AlPdPt₂Ti₃Zn₂(010) surface (space group Amm2, No. 38), 6.4 Å slab
functional: HISS
density of electronic states g(E) within roughly 0.2 eV on either side of the Fermi level: 0.508 states/eV per atom

Mg₂Pd (space group I4/mcm, No. 140)
functional: r2SCAN+SOC
remark: doubtful
density of electronic states g(E) within roughly 0.2 eV on either side of the Fermi level: 0.236 states/eV per atom

AgCuTl2Cl6 (space group I4/mmm), (100) surface, 13.7 Å film
functional: r2SCAN+SOC
density of electronic states g(E) within roughly 0.2 eV on either side of the Fermi level: 0.218 states/eV per atom

Co₃Si(010) surface (space group Cmcm, No. 63), 11.0 Å slab
functional: r2SCAN+rVV10
density of electronic states g(E) within roughly 0.2 eV on either side of the Fermi level: 0.618 states/eV per atom
spin polarization near the Fermi level: -42.97 %
highest spin magnetic moment among all atomic sites: 1.982 μB

Rh₂SrZn₂(100) surface (space group I4/mmm, No. 139), 6.4 Å slab
functional: r2SCAN+D3(BJ)-ATM
density of electronic states g(E) within roughly 0.2 eV on either side of the Fermi level: 0.813 states/eV per atom

CoIrTa₄(101) surface (space group P4/mcc, No. 124), 9.8 Å slab
functional: DFT-PBEsol
density of electronic states g(E) within roughly 0.2 eV on either side of the Fermi level: 0.996 states/eV per atom

CuFeSb (space group R3m), (11-20) surface, 6.1 Å film
functional: SOGGA
remark: doubtful: the cells may differ in a second way, such as a distortion that only some of them made, so their differences needn't come from the stated change
density of electronic states g(E) within roughly 0.2 eV on either side of the Fermi level: 0.444 states/eV per atom
spin polarization near the Fermi level: -21.66 %
highest spin magnetic moment among all atomic sites: 2.602 μB

Mg5Cu, (10-10) film, about 9 Å thick ({11-20} on the underlying hexagonal axes), with Zn for the outermost Mg
functional: TM
remark: doubtful
density of electronic states g(E) within roughly 0.2 eV on either side of the Fermi level: 0.434 states/eV per atom

AuCuZn2 (space group Pmmn), (100) surface, 11.0 Å film
functional: DFT (LDA)
density of electronic states g(E) within roughly 0.2 eV on either side of the Fermi level: 0.335 states/eV per atom

CuGaGe(110) surface (space group F4̄3m, No. 216), 8.2 Å slab
functional: DFT-HSE06
density of electronic states g(E) within roughly 0.2 eV on either side of the Fermi level: 0.226 states/eV per atom

Ca2LaY (space group P4mm), (110) surface, 10.5 Å film
functional: DFT-HSE06
density of electronic states g(E) within roughly 0.2 eV on either side of the Fermi level: 1.053 states/eV per atom

Au₃In₂Pd(100) surface (space group C2/m, No. 12), 12.0 Å slab
functional: OFR2
density of electronic states g(E) within roughly 0.2 eV on either side of the Fermi level: 0.329 states/eV per atom

Ge₃Ru₄V (space group I4/mmm, No. 139)
functional: DFT-HSE06
density of electronic states g(E) within roughly 0.2 eV on either side of the Fermi level: 0.096 states/eV per atom
highest spin magnetic moment among all atomic sites: 1.247 μB

MgPd2As, (001) film, about 8 Å thick (on the ordered crystal's own axes), with In for the outermost Mg
functional: DFT (LDA)
density of electronic states g(E) within roughly 0.2 eV on either side of the Fermi level: 0.473 states/eV per atom

MnTaTi, slab model of the (110) surface, about 11 Å thick, with hafnium in place of the outermost manganese
functional: DFT-r2SCAN
density of electronic states g(E) within roughly 0.2 eV on either side of the Fermi level: 0.892 states/eV per atom

Ir₂MoTi₃ (space group Cmmm, No. 65)
functional: DFT-PBEsol
density of electronic states g(E) within roughly 0.2 eV on either side of the Fermi level: 0.437 states/eV per atom